{"formula": "MoP", "sg": "P-6m2", "xc": "DFT (LDA)", "density of electronic states g(E) within roughly 0.2 eV on either side of the Fermi level [states/eV per atom]": 0.379, "average v_F [10⁵ m/s]": 6.359}
{"formula": "ordered In2SSe0.5Te1.5", "sg": "Imm2", "case": "on the lattice of Sb4S2SeTe3", "xc": "BEEF-vdW", "density of electronic states g(E) within roughly 0.2 eV on either side of the Fermi level [states/eV per atom]": 0.596}
{"formula": "Pt3YbB2", "sg": "P6/mmm", "xc": "PBEsol+SOC", "density of electronic states g(E) within roughly 0.2 eV on either side of the Fermi level [states/eV per atom]": 0.272}
{"formula": "Heusler Ni2MnSb", "sg": "Fm-3m", "xc": "DFT-PBEsol", "density of electronic states g(E) within roughly 0.2 eV on either side of the Fermi level [states/eV per atom]": 0.554, "average v_F [10⁵ m/s]": 4.504, "spin polarization near E_F [%]": -12.07, "largest on-site spin moment [Bohr magnetons]": 3.472}
{"formula": "La4O3", "sg": "I4/mmm", "case": "-0.5% biaxial strain in the (001) plane", "xc": "AM05", "density of electronic states g(E) within roughly 0.2 eV on either side of the Fermi level [states/eV per atom]": 0.653}
{"formula": "Al2CoFe4", "sg": "R-3m", "case": "at 2 GPa", "xc": "DFT (r2SCAN)", "density of electronic states g(E) within roughly 0.2 eV on either side of the Fermi level [states/eV per atom]": 0.638, "spin polarization near E_F [%]": -39.53, "largest on-site spin moment [Bohr magnetons]": 2.490}
{"formula": "In2Pd2AgAu", "sg": "P3m1", "case": "+3% biaxial strain in the (0001) plane", "xc": "AM05", "density of electronic states g(E) within roughly 0.2 eV on either side of the Fermi level [states/eV per atom]": 0.378}
{"formula": "Mg3Dy", "sg": "Fm-3m", "xc": "rMS-RPBEl", "remark": "not the ground state", "density of electronic states g(E) within roughly 0.2 eV on either side of the Fermi level [states/eV per atom]": 2.318, "average v_F [10⁵ m/s]": 1.383, "spin polarization near E_F [%]": -84.26, "largest on-site spin moment [Bohr magnetons]": 4.533}